{"compound": "amorphous InGaZnO4 of low density (5.53 g/cm³)", "system": "O atom (neighbours Zn at 1.88 Å (which has 2 O), Zn at 1.89 Å (4 O), In at 2.14 Å (5 O); 3.3 Å from the defect) at an O vacancy (charge 0; the missing O was bonded to 2 In, 1 Ga and 1 Zn; nearest metals Zn at 1.5 Å, Ga at 1.6 Å, In at 2.3 Å, In at 2.6 Å and Zn at 3.8 Å), 1 eV broadening, energy scale calibrated to ZnO's measured peak", "method": "r2SCAN with half a core hole", "remark": "not checked against measurements; a learned potential made the glass", "O K-edge XAS peak cross-section (1st of 2 peaks) [Mb]": 1.00, "cross section at the 2nd of 2 maxima in the O K-edge NEXAFS [Mb]": 0.60}